Simulation summary

According to GGA-PBEsol, AlPt₂Sc (Fm3̄m, #225) has a net magnetic moment of 0.00 μB per atom.